orthorhombic Lu2S2BrCl in Pmm2
functional: r2SCAN+rVV10 shifted to the HSE06 gap
RI (long-wavelength limit): 2.13
high-frequency dielectric constant ε∞: 4.53
n(589 nm): 2.20
optical anisotropy Δn in the long-wavelength limit: 0.138
birefringence Δn at 589 nm: 0.175
Abbe number: 20

C6H19N4O7P in P21
functional: r2SCAN+rVV10 shifted to the HSE06 gap
RI (long-wavelength limit): 1.58
high-frequency dielectric constant ε∞: 2.51
n(589 nm): 1.60
optical anisotropy Δn in the long-wavelength limit: 0.099
birefringence Δn at 589 nm: 0.105
Abbe number: 65

monoclinic RbPHSe3 in C2/m
functional: r2SCAN+rVV10 shifted to the HSE06 gap
RI (long-wavelength limit): 2.32
high-frequency dielectric constant ε∞: 5.40
n(589 nm): 2.51
optical anisotropy Δn in the long-wavelength limit: 0.134
birefringence Δn at 589 nm: 0.124
E_onset (direct absorption, α = 1/μm): 2.54 eV

AuIrS2 in R-3m
functional: r2SCAN shifted to the HSE06 gap
RI (long-wavelength limit): 3.10
high-frequency dielectric constant ε∞: 9.64
n(589 nm): 3.47
optical anisotropy Δn in the long-wavelength limit: 0.126
birefringence Δn at 589 nm: 0.254
E_onset (direct absorption, α = 1/μm): 2.51 eV

monoclinic VS3O9 in Cc
functional: r2SCAN+U shifted to the HSE06 gap
RI (long-wavelength limit): 2.06
high-frequency dielectric constant ε∞: 4.23
optical anisotropy Δn in the long-wavelength limit: 0.511
birefringence Δn at 589 nm: 1.578
E_onset (direct absorption, α = 1/μm): 1.58 eV
calculated absorption edge offset above Eg: 0.01 eV

tetragonal PbAtF in P4/nmm
functional: r2SCAN+rVV10 shifted to the HSE06 gap
RI (long-wavelength limit): 2.50
high-frequency dielectric constant ε∞: 6.26
n(589 nm): 2.70
optical anisotropy Δn in the long-wavelength limit: 0.304
birefringence Δn at 589 nm: 0.399
E_onset (direct absorption, α = 1/μm): 2.93 eV

orthorhombic NiLiN in Pmc2_1
functional: r2SCAN shifted to the HSE06 gap
RI (long-wavelength limit): 3.40
high-frequency dielectric constant ε∞: 11.5
n(589 nm): 4.44
optical anisotropy Δn in the long-wavelength limit: 2.410
birefringence Δn at 589 nm: 3.546
E_onset (direct absorption, α = 1/μm): 2.46 eV

scheelite-type ZrSiO4
functional: r2SCAN shifted to the HSE06 gap
RI (long-wavelength limit): 1.97
high-frequency dielectric constant ε∞: 3.88
n(589 nm): 2.00
optical anisotropy Δn in the long-wavelength limit: 0.017
birefringence Δn at 589 nm: 0.019
Abbe number: 51
measured: ZrSiO4 (phase not stated): electronic permittivity 3.8 (refractive index squared); ZrSiO4 (zircon, I41/amd): refractive index 1.923 (at 589.3 nm, 293 K), size of the birefringence 0.06 (single crystal, at 589 nm)

monoclinic RbCsSiO3 in C2/m
functional: r2SCAN shifted to the HSE06 gap
RI (long-wavelength limit): 1.62
high-frequency dielectric constant ε∞: 2.62
n(589 nm): 1.63
optical anisotropy Δn in the long-wavelength limit: 0.019
birefringence Δn at 589 nm: 0.020
Abbe number: 61

Sm2Fe2O3Se2 in I4/mmm
functional: r2SCAN shifted to the HSE06 gap
RI (long-wavelength limit): 2.34
high-frequency dielectric constant ε∞: 5.49
n(589 nm): 2.44
optical anisotropy Δn in the long-wavelength limit: 0.167
birefringence Δn at 589 nm: 0.215
Abbe number: 17

rhombohedral TaAgO3 in R-3c
functional: r2SCAN shifted to the HSE06 gap
RI (long-wavelength limit): 2.29
high-frequency dielectric constant ε∞: 5.23
n(589 nm): 2.37
optical anisotropy Δn in the long-wavelength limit: 0.002
birefringence Δn at 589 nm: 0.001
Abbe number: 19

cubic V2In2O7 in Fd-3m
functional: r2SCAN+U shifted to the HSE06 gap
RI (long-wavelength limit): 2.42
high-frequency dielectric constant ε∞: 5.84
n(589 nm): 2.59
E_onset (direct absorption, α = 1/μm): 2.62 eV
calculated absorption edge offset above Eg: 0.64 eV
E_onset (direct absorption, α = 10/μm): 2.81 eV

microcline AlKSi3O8
functional: r2SCAN shifted to the HSE06 gap
RI (long-wavelength limit): 1.51
high-frequency dielectric constant ε∞: 2.28
n(589 nm): 1.52
optical anisotropy Δn in the long-wavelength limit: 0.005
birefringence Δn at 589 nm: 0.005
Abbe number: 84
measured: refractive index 1.53 (microcline, at 589 nm, anisotropic crystal), size of the birefringence 0.008 (microcline, at 589 nm, approximate value)

Rb6ZnFeO5 in Cm
functional: r2SCAN+U shifted to the HSE06 gap
RI (long-wavelength limit): 1.78
high-frequency dielectric constant ε∞: 3.15
n(589 nm): 1.86
optical anisotropy Δn in the long-wavelength limit: 0.029
birefringence Δn at 589 nm: 0.054
E_onset (direct absorption, α = 1/μm): 2.43 eV

orthorhombic SrSeO4 in Cmcm
functional: r2SCAN shifted to the HSE06 gap
RI (long-wavelength limit): 1.66
high-frequency dielectric constant ε∞: 2.77
n(589 nm): 1.68
optical anisotropy Δn in the long-wavelength limit: 0.047
birefringence Δn at 589 nm: 0.049
Abbe number: 59

triclinic C7H6Cl2O3S in P-1
functional: r2SCAN+rVV10 shifted to the HSE06 gap
RI (long-wavelength limit): 1.71
high-frequency dielectric constant ε∞: 2.91
n(589 nm): 1.73
optical anisotropy Δn in the long-wavelength limit: 0.086
birefringence Δn at 589 nm: 0.092
Abbe number: 40

trigonal PaSeSBr in P3m1
functional: r2SCAN+rVV10 shifted to the HSE06 gap
RI (long-wavelength limit): 2.79
high-frequency dielectric constant ε∞: 7.77
n(589 nm): 3.61
optical anisotropy Δn in the long-wavelength limit: 0.280
birefringence Δn at 589 nm: 0.625
E_onset (direct absorption, α = 1/μm): 2.19 eV

monoclinic PuY2K3Se6 in C2/m
functional: r2SCAN+rVV10 shifted to the HSE06 gap
RI (long-wavelength limit): 2.15
high-frequency dielectric constant ε∞: 4.60
n(589 nm): 2.23
optical anisotropy Δn in the long-wavelength limit: 0.128
birefringence Δn at 589 nm: 0.162
E_onset (direct absorption, α = 1/μm): 3.02 eV

CaPbBr4 in C2/m
functional: r2SCAN shifted to the HSE06 gap + SOC
RI (long-wavelength limit): 2.03
high-frequency dielectric constant ε∞: 4.13
n(589 nm): 2.13
optical anisotropy Δn in the long-wavelength limit: 0.098
birefringence Δn at 589 nm: 0.113
Abbe number: 14

monoclinic UZnSrO5 in C2/c
functional: r2SCAN shifted to the HSE06 gap + SOC
RI (long-wavelength limit): 1.94
high-frequency dielectric constant ε∞: 3.77
n(589 nm): 1.99
optical anisotropy Δn in the long-wavelength limit: 0.065
birefringence Δn at 589 nm: 0.064
Abbe number: 27

orthorhombic Sn2CaSe3 in Immm
functional: r2SCAN+rVV10 shifted to the HSE06 gap
RI (long-wavelength limit): 3.96
high-frequency dielectric constant ε∞: 15.7
n(589 nm): 4.67
optical anisotropy Δn in the long-wavelength limit: 0.924
birefringence Δn at 589 nm: 0.701
E_onset (direct absorption, α = 1/μm): 0.99 eV

orthorhombic CuYSrS3 in Cmcm
functional: r2SCAN shifted to the HSE06 gap
RI (long-wavelength limit): 2.40
high-frequency dielectric constant ε∞: 5.77
n(589 nm): 2.54
optical anisotropy Δn in the long-wavelength limit: 0.078
birefringence Δn at 589 nm: 0.087
E_onset (direct absorption, α = 1/μm): 2.93 eV

rhombohedral LaKPo2 in R-3m
functional: r2SCAN+rVV10 shifted to the HSE06 gap
RI (long-wavelength limit): 2.59
high-frequency dielectric constant ε∞: 6.71
n(589 nm): 2.99
optical anisotropy Δn in the long-wavelength limit: 0.185
birefringence Δn at 589 nm: 0.357
E_onset (direct absorption, α = 1/μm): 2.58 eV

monoclinic CuBaCsF6 in C2/m
functional: r2SCAN shifted to the HSE06 gap
RI (long-wavelength limit): 1.56
high-frequency dielectric constant ε∞: 2.43
n(589 nm): 1.59
optical anisotropy Δn in the long-wavelength limit: 0.079
birefringence Δn at 589 nm: 0.094
Abbe number: 18

monoclinic Pb2KCl5 in P2_1/c
functional: r2SCAN shifted to the HSE06 gap + SOC
RI (long-wavelength limit): 2.06
high-frequency dielectric constant ε∞: 4.24
n(589 nm): 2.14
optical anisotropy Δn in the long-wavelength limit: 0.019
birefringence Δn at 589 nm: 0.020
Abbe number: 18

monoclinic C14H12N6O6Zn in P2_1/c
functional: r2SCAN+rVV10 shifted to the HSE06 gap
RI (long-wavelength limit): 1.87
high-frequency dielectric constant ε∞: 3.49
n(589 nm): 1.95
optical anisotropy Δn in the long-wavelength limit: 0.310
birefringence Δn at 589 nm: 0.358
Abbe number: 12

monoclinic CrCaF5 in P2_1/c
functional: r2SCAN+U shifted to the HSE06 gap
RI (long-wavelength limit): 1.48
high-frequency dielectric constant ε∞: 2.19
n(589 nm): 1.49
optical anisotropy Δn in the long-wavelength limit: 0.020
birefringence Δn at 589 nm: 0.020
Abbe number: 67

monoclinic Pb2NiP2O8 in P2_1/c
functional: r2SCAN+U shifted to the HSE06 gap
RI (long-wavelength limit): 1.91
high-frequency dielectric constant ε∞: 3.64
n(589 nm): 1.94
optical anisotropy Δn in the long-wavelength limit: 0.003
birefringence Δn at 589 nm: 0.002
Abbe number: 36

triclinic C14H12CuN6O2S2 in P-1
functional: r2SCAN+rVV10 shifted to the HSE06 gap
RI (long-wavelength limit): 1.78
high-frequency dielectric constant ε∞: 3.18
n(589 nm): 1.83
optical anisotropy Δn in the long-wavelength limit: 0.455
birefringence Δn at 589 nm: 0.483
Abbe number: 24

monoclinic PbRb2P2O7 in C2/c
functional: r2SCAN shifted to the HSE06 gap
RI (long-wavelength limit): 1.69
high-frequency dielectric constant ε∞: 2.86
n(589 nm): 1.71
optical anisotropy Δn in the long-wavelength limit: 0.020
birefringence Δn at 589 nm: 0.021
Abbe number: 47

orthorhombic PaPtKTe3 in Cmcm
functional: r2SCAN+rVV10 shifted to the HSE06 gap
RI (long-wavelength limit): 3.27
high-frequency dielectric constant ε∞: 10.7
n(589 nm): 3.06
optical anisotropy Δn in the long-wavelength limit: 0.695
birefringence Δn at 589 nm: 0.748
E_onset (direct absorption, α = 1/μm): 1.17 eV

CsNaSnBr6 in P312
functional: r2SCAN+rVV10 shifted to the HSE06 gap
RI (long-wavelength limit): 1.74
high-frequency dielectric constant ε∞: 3.03
n(589 nm): 1.79
optical anisotropy Δn in the long-wavelength limit: 0.003
birefringence Δn at 589 nm: 0.008
Abbe number: 18